Simulation summary

According to PBEsol on HSE06 geometries, a vacancy of O next to a vacancy of Ti in tetragonal SrTiO3 (space group I4/mcm) (charge -1, spin 1/2, on the O site with 4 Sr and 2 Ti at a mean 2.49 Å, about C1 symmetry, nucleus: Sr with 11 O at 2.49 to 2.92 Å, 2.49 Å from the atom with the most spin) (remark: this charge is never the stable one; some of the distortion may be the host's own; the isotropic part lacks core polarization) has an isotropic HFC of ⁸⁷Sr of 2.66 MHz and a ⁸⁷Sr anisotropic hyperfine coupling b (A∥ = a + 2b) of -0.25 MHz.